Computed values

HSE03 gives hexagonal C2GaSiZr4 in P-6m2, hexagonal a theoretical bandgap of 0.00 eV. Measurements on MgZn5 (phase not stated) find a band gap of 0 eV (metallic, no gap). HSE predicts that hexagonal MgZn5 in P-6m2, hexagonal has a theoretical bandgap of 0.00 eV. HSE gives hexagonal HScTe in P-6m2, hexagonal a lowest zone-center optical phonon frequency (negative if imaginary) of 211.9 cm-1. PET-OMAD-S+D3(BJ) (machine-learned potential) predicts that triclinic Al4SSe5 in P1, triclinic has a formation energy per atom of -0.81 eV per atom.